Simulation summary

compound	space group	method	E_form [eV atom⁻¹]
Y5ScIn3	P-62m, hexagonal	r2SCAN	-0.48
V2PdPt5	Pbam, orthorhombic	r2SCAN	-0.49
Na3MoH8	I-42m	r2SCAN	-0.22
Mg10Ag3Au3	P-62m	r2SCAN	-0.34
CrTa2O5N	C2/m, monoclinic	r2SCAN+U	-2.61
Dy2Sb5	P2_1/m, monoclinic	r2SCAN+rVV10	-0.78
Sr3Al3Si2	Cmcm, orthorhombic	r2SCAN	-0.40
PdPtSb4	P2_1/c, monoclinic	r2SCAN	-0.43
Sr12Bi4PN3	Im-3m, cubic	r2SCAN+rVV10	-1.10
NdNi4Si	Cmmm, orthorhombic	r2SCAN	-0.53
CsNaNpBr6	P-31c, trigonal	r2SCAN+U	-1.80
Cs3TlCe2Te6	C2/m	r2SCAN+rVV10	-1.29